First-principles data

- (1,3-cyclohexadiene)(methylcyclopentadienyl)iridium adsorbed on bare Cu(111), coverage 0.67 per nm², intact: r²SCAN+rVV10 (remark: partly dissociated, with a bond stretched by over 18%) surface deformation energy 0.22 eV, E_def(adsorbate) 3.96 eV, interaction energy between the deformed adsorbate and the deformed surface -5.42 eV, nonlocal correlation contribution to the adsorption energy (dispersion) -1.06 eV
- elementary step H2* → 2 H* on the Al/Rh-terminated (110) surface of RhAl bearing 4.9 preadsorbed I per nm², 1.01 nm² cell: r²SCAN+rVV10//rev-vdW-DF2 (remark: not checked against measurements) ΔrE for separately adsorbed species -0.66 eV
- cubic Si in Fd-3m, vacancy-type Frank partial with interstitial Si at its core,, Burgers vector 1/3⟨111⟩, line along ⟨110⟩, fault plane (111), core structure: 5/7 ring, with every atom fourfold, one defect per 15.4 Å of line: HSE06 on r²SCAN geometries (remark: not checked against measurements) stable q (core site, EF − EV = Eg/2) 0.00 e, ground-state charge of the defect in bulk material away from the dislocation, EF at the middle of the band gap 2 e, Fermi level above the bulk VBM at which the defect in the bulk changes between charge states +2 and +1 0.70 eV, Fermi level above the bulk VBM at which the defect in the bulk changes between charge states +1 and 0 0.76 eV, Fermi level above the bulk VBM at which the defect in the bulk changes between charge states 0 and -1 0.96 eV
- F-43m SiGe containing 7.3×10²⁰ cm⁻³ of Zn_Si defects (3.12% of Si sites), ordered alloy, periodic array of neutral dopants, at the undoped r2SCAN lattice: r²SCAN (remark: not checked against measurements) (E_VBM − EF)_SOC − (E_VBM − EF)_noSOC for the rigid-band pristine host with the same number of holes 0.056 eV
- α-cristobalite SiO2 (101) with silanol number αOH = 4.9 nm⁻² (single silanols), C atom (in C8H19HfN2O2; bonded to 3 H and C; C-C 1.49 Å) of the adsorbed product of the step O-Hf(NEtMe)3* + AcOH → O-Hf(NEtMe)2(OAc)* + HNEtMe (earlier: Hf(NEtMe)4 binds at O-H and loses NEtMe as HNEtMe), coverage 0.61 per nm²: HSE06 ΔSCF on r²SCAN+rVV10 geometries (remark: not checked against measurements; the product may have lower forms) C 1s binding energy shift relative to C bonded to 3 H and C in gas-phase AcOH -0.43 eV
- m-HfO2, oxygen vacancy complexed with niobium substituting for hafnium, charge -2, spin 1/2, on the O site with 4 Hf at a mean 2.20 Å, about C1 symmetry, nucleus: Hf with 6 O at 2.10 to 2.22 Å, 3.09 Å from the atom with the most spin: r²SCAN on HSE06 geometries (remark: hardly checked against measurements for such a metal; the isotropic part lacks core polarization) Hf-177 isotropic HFCC 26.6 MHz, ¹⁷⁷Hf anisotropic hyperfine parameter b (A∥ = a + 2b) -2.33 MHz
- clean NiSi(010) surface (indexed in Pnma with b as the shortest axis), intact adsorbed Ni(CO)4, coverage 0.89 per nm²: r²SCAN on r²SCAN+rVV10 geometries (remark: the thin slab distorts; the surface is metastable, as it has a lower form; partly dissociated, with a bond stretched by over 18%; at best metastable, as a reacted form is lower) work function after adsorption 4.98 eV
- orthorhombic Si2 Zr1 in Cmcm, germanium diffusing by the vacancy mechanism, on Si's site, paired with a vacancy of Si, axes c < a < b: PBEsol on r²SCAN geometries (remark: not checked against measurements; activation energies built on it missed their lab check) barrier to migration parallel to the (010) plane 1.18 eV, upper bound on the migration barrier for three-dimensional diffusion 1.85 eV, energy of the highest solute–vacancy exchange transition state above the lowest-energy solute–vacancy pair 0.98 eV
- H2SO5-induced Si–C bond oxidation in aqueous medium for a cluster mimicking low-k SiOC:H (Si(OH)F2-CH3), 3 further explicit waters, etchant at 1 mol/L, its parts already together, multistep oxidation: ωB97M-V/SMD//B3LYP-D4 (remark: this method missed its lab check; B3LYP-D4 and ωB97M-V disagree, so the saddle may be misplaced; probably too high, as this functional overestimates saddles with a long O-O bond) Gibbs free energy barrier at 25 °C (largest rise from the reactants or any preceding minimum) 153.9 kJ mol⁻¹, common logarithm of the transition-state theory (TST) rate per bond per second with 1 molar pre-associated etchant at 25 °C -14.2
- α-Al2O3 in R-3c, chromium substituting for aluminum, charge +2, spin 1/2, about C1 symmetry: r²SCAN on HSE06 geometries integrated spin density summed over all Al sites 0.02 electrons, integrated spin density summed over all Cr sites 1.13 electrons, integrated spin density summed over all O sites -0.15 electrons
- In1 P1, antisite phosphorus on the indium sublattice complexed with antisite phosphorus on the indium sublattice, charge -1, spin 1/2, about C1 symmetry, nucleus: In with 4 P at 2.56 to 2.57 Å, 4.45 Å from the atom with the most spin: r²SCAN on HSE06 geometries (remark: this charge is never the stable one) net spin within the atom's Voronoi cell 0.028 electrons
- beryllium- and tin-codoped wurtzite GaN, with 8.33% and 8.33% of cation sites occupied, respectively, stress-free, one quasi-random Ga40Be4Sn4N48 cell, lowest unconstrained path found for polarization reversal in 48 formula units: PBEsol (remark: not checked against measurements) activation barrier for ferroelectric switching 106.2 meV per formula unit
- one CO molecule on suspended graphene with a pore of one removed hexagon (six atoms), in its physisorption well: r²SCAN+rVV10 (remark: the molecule can also react with the sheet) perpendicular distance d of the centre of mass from the sheet's central plane 2.30 angstrom, COM-to-defect-center distance projected onto the sheet plane 0.23 angstrom, angle between the line from the molecule's O to its C and the normal that points away from the sheet 87 degrees, net molecular charge (Bader) -0.02 e, shortest distance from the molecule's C to the sheet's C 3.20 angstrom, nearest O–C distance (O in the molecule, C in the sheet) 3.48 angstrom
- adsorbate-free Mo(110), band of the antisymmetric deformation of CH3 bonded to Al (2 modes per cell) at the reacting site after the step AlMe2(OiPr) → AlMe(OiPr)* + Me*, 1.1 nm² cell: rev-vdW-DF2 (remark: not checked against measurements; the product may have lower forms) integrated IR absorption intensity per cell, polarised along the surface normal 0.3 km/mol
- ZnF* + H* → Zn* + HF* on the Pt(111) surface: rev-vdW-DF2 (remark: this method puts whole depositions too far uphill) ΔrE for separately adsorbed species 0.67 eV
- bixbyite Y2O3, zirconium substituting for yttrium complexed with silicon substituting for yttrium, charge 0, C1 symmetry, local vibrational mode: the 2nd highest of 3, mainly a stretch of O-Si: r²SCAN fraction of the mode's kinetic energy on an O atom 1.70 Å from the defect's Si (larger fraction of 2 such atoms) 0.55, fractional contribution of the defect's silicon atom to the kinetic energy of the mode 0.35, fraction of the mode's kinetic energy on an O atom 1.70 Å from the defect's Si (smaller fraction of 2 such atoms) 0.02, angle between ⟨100⟩ and the displacement of the defect Si atom 25 °
- amorphous ternary oxide containing indium and zinc in a mole ratio of 1 to 3, O atom (bonded to 1 In and 3 Zn; 2.87 Å from the defect) at an O vacancy with one H 3.4 Å away (charge -1; as H on metal; the missing O was bonded to 3 In and 1 Zn; the metals nearest to the vacant site are In at 1.7 Å, Zn at 2.0 Å, Zn at 2.2 Å, Zn at 2.7 Å and Zn at 3.0 Å): HSE06 on r²SCAN geometries (remark: such values missed their lab check; a learned potential made the glass; it may ionize in a larger cell; metals trap two of the electrons, and in HSE06 such forms are almost never as stable as charge +1) ¹⁷O quadrupole coupling C_Q (eQV_zz/h) 0.75 MHz
- AlN(10-10), with one NH2 on each top Al and one H on each top N, adsorbed product of the step N-H* + Sn(NMe2)4 → N-Sn(NMe2)3* + HNMe2, coverage 1.08 per nm²: r²SCAN on r²SCAN+rVV10 geometries (remark: the product may have lower forms) ΔVL on adsorption with respect to the adsorbate-free substrate 0.75 eV
- the reaction Al(CH3CH(CH2)CH3)2(MeCp)* → Al(CH3CH(CH2)CH3)(MeCp)* + CH3CH(CH2)CH3* on Al-terminated D023-ZrAl3(110): harmonic transition-state theory on RPBE//rev-vdW-DF2 (remark: the reactant is unbound in this method, so this means little) log10 of the forward rate constant in s⁻¹ at 200 °C 11.8, log10 of the forward rate constant in s⁻¹ at 300 °C 12.0, log10 of the forward rate constant in s⁻¹ at 400 °C 12.1
- the aqueous cleavage of the Y-O bond of Y(OH)2(H2O)-OSi(OH)3 (a cluster model of a silicate of Y) by H3PO4, 3 further explicit waters, etchant at 1 mol/L, a path on which the metal first binds the new group: ωB97M-V/C-PCM//B3LYP-D4 (remark: this method missed its lab check; the change with temperature is unreliable; the metal has fewer neighbors than in many solids, so may react far more easily than its film; the metal may hold too few waters; ωB97M-V's barriers on metals are below measured ones; forms with a further bridge, which can be much lower, were left out) log10 of the Eyring rate constant per bond (s⁻¹) at 80 °C and 1 M etchant 6.8, log10 of the Eyring rate constant per bond (s⁻¹) at 160 °C and 1 M etchant 8.0
- antipolar orthorhombic (Pbca) Hf0.5Zr0.5O2 with Ba on 3.12% of the cation sites and compensating vacancies on 1.56% of the O sites, clamped to the polar phase's (001) plane at 0% biaxial strain, in its own lowest orientation, one quasi-random Zr16Hf15BaO63 cell: r²SCAN+rVV10 cell volume normalized per cation site 33.81 Å3, σin-plane, mean (+ tensile, − compressive) 1.5 GPa
- rutile TiO2 in P42/mnm, Al on Ti's site next to interstitial H, charge +1, spin 1/2, about C1 symmetry, nucleus: O with 2 Ti at 1.85 to 2.06 Å and 1 Al at 1.95 Å, 2.68 Å from the atom with the most spin: PBEsol on HSE06 geometries isotropic hyperfine interaction with the oxygen-17 nucleus -4.70 MHz, anisotropic ¹⁷O hyperfine coupling constant b (A∥ = a + 2b) -5.44 MHz, net spin within the atom's Voronoi cell 0.034 electrons
- GaN(0001) with an overlayer of Al2O3, O atom (bonded to 3 Al at 1.75 to 1.82 Å; 2.6 Å from the defect's centre; 3.3 Å into the amorphous Al2O3 from the interface at the N face (000-1) of GaN) at interstitial H (charge -1; 3.2 Å into the amorphous Al2O3 from the interface at the N face (000-1) of GaN) in a stack: HSE06 (remark: one small model of the interface; the glass has partly ordered; includes a wider rearrangement of the stack) IAO atomic charge of oxygen in the electronic ground state -0.91 e
- an O vacancy in amorphous In-Ga-Zn oxide (In:Ga:Zn = 2:3:1), 174-atom sample no. 4: HISS (remark: a learned potential made the glass; not checked against measurements) energy separation EC − ET for the +2/0 transition between the lowest-energy sites of the two charge states 0.13 eV
- bare (0001) β-Si3N4, reacted AsH3 (split into AsH (on N and Si), H (on Si) and H (on N)), coverage 0.67 per nm²: r²SCAN on r²SCAN+rVV10 geometries (remark: the surface is metastable, as it has a lower form; other products may be lower) ΔVL on adsorption with respect to the adsorbate-free substrate -0.34 eV
- 4H-polytype SiC(0001) with every topmost Si atom bearing one OH, ordered monolayer of the aminosilane C6H17NSi (O-H* + R-SiMe2(NMe2) → O-SiMe2R* + HNMe2, R = ethyl), 2.04 molecules per nm², 1 per cell: BEEF-vdW on rev-vdW-DF2 geometries (remark: not checked against measurements; on the hexagonally stacked one of this polytype's two terraces) monolayer formation energy per molecule from the uncoated substrate and the vapor (negative values favorable) -0.30 eV
- second transition state (TS2) on the pathway in which HF2⁻ attacks WO2(OH)-OWO2OH (a cluster representing WO3) in water and breaks its W–O bond, 2 further explicit waters, etchant at 1 mol/L, a path on which the metal first binds the new group; at this point: W-F forms and H transfer: B3LYP-D4/C-PCM d(W–O) for the bond to the leaving group 1.980 angstrom, magnitude of the unstable-mode frequency 346 cm^-1, W···F distance for the bond being formed 2.385 angstrom, forming bond–leaving group bond angle 78 °
- clean monoclinic ZrO2(-111), ordered monolayer of the thiol C12H23F3S (R-SH → RS* + H*, R = 12,12,12-trifluorododecyl, H* on a surface anion), 2.25 molecules per nm², 1 per cell: r²SCAN+rVV10 on rev-vdW-DF2 geometries (remark: this kind of calculation missed its lab check; such changes were mostly too negative) work function shift relative to the uncoated surface, from the vacuum potential step in the absence of band bending -0.29 eV
- amorphous In-Ga-Zn-O (In:Ga:Zn = 1:4:1), Ga atom (bonded to 5 O at 1.89 to 2.05 Å), defect-free, quenched sample 7: r²SCAN (remark: such values missed their lab check; a learned potential made the glass) ⁷¹Ga C_Q 15.9 MHz, EFG asymmetry parameter η 0.20
- H_i in a-In-Ga-Zn-O (In:Ga:Zn = 10:1:1), 177-atom sample no. 7: r²SCAN + transition-state theory (remark: a learned potential made the glass; the activation energy is too high, to judge by measurements) log₁₀(D₀ / cm² s⁻¹) for charge state +1, 100–400 °C -1.4
- intermediate in the aqueous cleavage of the Y-O bond of Y(OH)2(H2O)-OSi(OH)3 (a cluster model of a silicate of Y) by HF, 3 further explicit waters, etchant at 1 mol/L, a path on which the metal first binds the new group; at this point: with the bond whole and a new group other than water on the metal: B3LYP-D4/C-PCM d(Y–O) for the bond to the leaving group 2.182 angstrom, new Y–F bond length 2.119 angstrom, ∠(new bond, bond to LG) 103 °
- amorphous ternary oxide containing gallium and zinc in a mole ratio of 5 to 1, O atom (bonded to 3 Ga; 3.47 Å from the defect) at an O vacancy holding two H (charge 0; as two H on metals; the missing O was bonded to 2 Ga and 1 Zn; nearest metals Ga at 1.7 Å, Ga at 1.9 Å, Zn at 2.0 Å, Ga at 3.0 Å and Ga at 3.2 Å): HSE06 on r²SCAN geometries (remark: such values missed their lab check; a learned potential made the glass) ¹⁷O quadrupole coupling C_Q (eQV_zz/h) 5.07 MHz